Computed values

We ran DFT (PBEsol) on IrIn3 in Pnma and found that its average volume per atom is 20.5 Å³ per atom.